First-principles data

With rev-vdW-DF2, we obtain for SiHF3(ads) → SiHF2(ads) + F(ads) on the Mo(111) surface (remark: it probably has a faster way to split; the saddle is mainly another motion than the bond's breaking) a dTS(Si-F), breaking bond of 1.63 Å, a ν‡ (magnitude of the imaginary frequency, fixed slab) of 146 cm-1, a Bader charge on the adsorbate in the transition state (net) of -0.30 e and a ΔZPE‡ (forward) of -0.03 eV.
With rev-vdW-DF2, we obtain for F atom transfer from adsorbed SiF3CH3 to the Si-terminated NiSi2(111) surface, leaving SiF2CH3* a dTS(Si-F), breaking bond of 1.79 Å, a ν‡ (magnitude of the imaginary frequency, fixed slab) of 102 cm-1, a Bader charge on the adsorbate in the transition state (net) of -0.41 e and a ΔZPE‡ (forward) of -0.04 eV.
Calculations on the dissociation of adsorbed SiF3N(CH3)2 into adsorbed SiF2N(CH3)2 and F on Mo/Si-terminated tetragonal MoSi2(110) with rev-vdW-DF2 (remark: DFT didn't follow the whole path) yield a dTS(Si-F), breaking bond of 1.67 Å, a ν‡ (magnitude of the imaginary frequency, fixed slab) of 86 cm-1, a Bader charge on the adsorbate in the transition state (net) of -0.30 e and a ΔZPE‡ (forward) of -0.02 eV.
Calculations on F atom transfer from adsorbed SiFN(CH3)2 to the Si-terminated (112) surface of tetragonal WSi2, leaving SiN(CH3)2* with rev-vdW-DF2 yield a dTS(Si-F), breaking bond of 1.86 Å, a ν‡ (magnitude of the imaginary frequency, fixed slab) of 153 cm-1, a Bader charge on the adsorbate in the transition state (net) of -0.23 e and a ΔZPE‡ (forward) of -0.06 eV.